Computed values

crystal  symmetry  system  theory  remark  result
L10 NiFe  -  (110) surface plane, film thickness 3.5 Å  DFT (PBEsol)  -  work function φ 4.7 eV
AgTiGe  P-62m  -  DFT (PBE)  -  total magnetic moment per atom 0.2 Bohr magnetons per atom
Ti3MoN2  Imm2  (100) surface, 4.1 Å film  DFT (LDA)  -  work function φ 3.7 eV
tetragonal HfZr2TaO8  I-42m  -  MACE-MPA-0 (machine-learned potential)  doubtful: the cell and its end members may not have kept one structure  mixing energy relative to HfZr3O8 and HfTa3O8 in the I-42m structure -62.64 meV per atom
tetragonal Pb4SnSe5  I4/mmm  (100) surface plane, film thickness 4.3 Å  hybrid DFT (HSE06)  -  electron affinity 3.1 eV
tetragonal MoFeAl  I4mm  -  DFT (PBE)  -  DOS within ~0.2 eV of EF 0.733 states/eV per atom; Fermi velocity averaged over the Fermi surface 2.906 10⁵ m/s
rhombohedral Hf2PtNiGe2  R3m  -  SevenNet-0 (machine-learned potential)  -  G_Hill 30.35 GPa; Young's modulus (Voigt–Reuss–Hill average) 84.91 GPa; elastic stiffness constant C11 183.1 GPa; elastic stiffness constant C12 120.1 GPa; elastic stiffness constant C13 118.9 GPa; elastic stiffness constant C33 177.7 GPa
hexagonal ordered Hg0.5Zn0.5S  P63mc  Se_S (next to 1 Hg and 3 Zn), substituted fraction x = 1/16  PET-OMAD-S (machine-learned potential)  -  substitution energy E_sub 0.1 eV